With PET-OMat-S (machine-learned potential), we obtain for NbPt2Ni (space group I-4m2) an elastic constant C44 of 117.7 GPa, a Poisson's ratio (Hill average) of 0.331, a longitudinal speed of sound in a polycrystal of 4.807 km/s, a transverse speed of sound in a polycrystal of 2.414 km/s and an elastic Debye temperature of 327.6 K. With PET-OMat-S (machine-learned potential), we obtain for AgNi2Cu3 (space group P6/mmm) an elastic constant C44 of 48.28 GPa, a Poisson's ratio (Hill average) of 0.311, a longitudinal speed of sound in a polycrystal of 4.933 km/s, a transverse speed of sound in a polycrystal of 2.586 km/s and an elastic Debye temperature of 363.7 K. Calculations on Rh2Al2Sn (space group P-3m1) with PET-OMat-S (machine-learned potential) yield an elastic constant C44 of 41.09 GPa, a Poisson's ratio (Hill average) of 0.335, a longitudinal speed of sound in a polycrystal of 5.241 km/s, a transverse speed of sound in a polycrystal of 2.611 km/s and an elastic Debye temperature of 338.0 K. With PET-MAD-S 1.6 (machine-learned potential), we obtain for MgScCuP2 (space group P3m1) an elastic constant C44 of 44.48 GPa, a Poisson's ratio (Hill average) of 0.226, a longitudinal speed of sound in a polycrystal of 5.913 km/s, a transverse speed of sound in a polycrystal of 3.518 km/s and an elastic Debye temperature of 445.5 K. With DFT (PBEsol), we obtain for Cs₃SbF₆ (space group R3, #146) an elastic constant C44 of 7.16 GPa, a highest zone-centre vibration of the computed cell of 444.0 cm⁻¹, a Poisson's ratio (Hill average) of 0.354, a longitudinal speed of sound in a polycrystal of 2.529 km/s, a transverse speed of sound in a polycrystal of 1.202 km/s and an elastic Debye temperature of 140.8 K. Calculations on AlGa₂PBi₂ (space group I4̄m2, #119) with SevenNet-l3i5 (machine-learned potential) yield an elastic constant C44 of 23.24 GPa, a Poisson's ratio (Hill average) of 0.333, a longitudinal speed of sound in a polycrystal of 3.378 km/s, a transverse speed of sound in a polycrystal of 1.691 km/s and an elastic Debye temperature of 185.0 K. With MACE-MPA-0 (machine-learned potential), we obtain for Mg3Sc2Fe (space group P4/mmm) an elastic constant C44 of 34.90 GPa, a Poisson's ratio (Hill average) of 0.259, a longitudinal speed of sound in a polycrystal of 5.640 km/s, a transverse speed of sound in a polycrystal of 3.218 km/s and an elastic Debye temperature of 387.7 K. With MACE-MPA-0 (machine-learned potential), we obtain for SrBePH (space group P3m1) an elastic constant C44 of 49.15 GPa, a Poisson's ratio (Hill average) of 0.206, a longitudinal speed of sound in a polycrystal of 6.078 km/s, a transverse speed of sound in a polycrystal of 3.700 km/s and an elastic Debye temperature of 489.0 K.